{"compound": "C₁₀H₄N₂S₂", "space_group": "P1̄", "system": "-0.5% equibiaxial strain in (010)", "method": "rVV10", "remark": "doubtful", "conduction-band effective mass [m0]": 2.02}
{"compound": "ilmenite cadmium metastannate", "system": "R3̄-ordered, unlike-pair fraction 25%", "method": "DFT-PBEsol", "mean atomic volume [Å³ per atom]": 13.0}
{"compound": "VTi2Si3C6", "space_group": "P3m1", "method": "r2SCAN+rVV10", "remark": "doubtful: it includes the strain energy of another functional's geometry", "E_f [eV atom⁻¹]": -0.14}
{"compound": "AlAgMo2O8", "space_group": "P-3m1", "method": "DFT-PBEsol", "remark": "without LO-TO splitting", "highest-frequency Γ mode without LO–TO splitting [cm^-1]": 978}
{"compound": "C₉H₅N", "space_group": "P1̄", "system": "(010) plane strained biaxially by +3%, remaining dimensions unchanged", "method": "rVV10", "direction-averaged hole mass m_h (harmonic mean) [m0]": 3.161, "total energy per atom referenced to zero strain [meV/atom]": 3.037, "average in-plane normal stress (+ tensile, − compressive) [GPa]": 1.223}
{"compound": "Mo", "space_group": "Im-3m", "system": "+2.4% uniaxial strain along [001]", "method": "AM05", "remark": "doubtful", "total energy per atom referenced to zero strain [meV/atom]": 11.30}
{"compound": "CuMn₇N₂", "space_group": "P4/mmm", "method": "r2SCAN+SOC", "magnetic moment per atom [μ_B/atom]": 2.48}
{"compound": "LaGaOSe2", "space_group": "P4/nmm", "method": "DFT-PBEsol", "direction-averaged hole mass m_h (harmonic mean) [m0]": 0.427}
{"compound": "ordered Mg₀.₂₅Cd₀.₇₅Se₀.₂₅Te₀.₇₅", "space_group": "R3m", "method": "PET-MAD-S 1.6+D3(BJ) (machine-learned potential)", "E_f [eV atom⁻¹]": -0.74}
{"compound": "CuCo₇Nb₃Ti", "space_group": "R3m", "system": "under uniaxial strain of -3% in the [112̄0] direction", "method": "DFT-r2SCAN", "total energy per atom referenced to zero strain [meV/atom]": 11.69, "uniaxial normal stress (compression negative) [GPa]": -10.19}
{"compound": "ordered Ba₀.₅Sr₀.₅SnH₆", "space_group": "R3̄m", "method": "DFT-r2SCAN", "conduction-band effective mass [m0]": 0.27}
{"compound": "CoIr₂Nb", "space_group": "Ama2", "system": "using the WIr₂Co cell parameters", "method": "DFT-r2SCAN", "mean nearest-neighbour distance [Å]": 2.597, "⟨d_NN⟩ (Nb site, 12-fold coordination) [Å]": 2.688}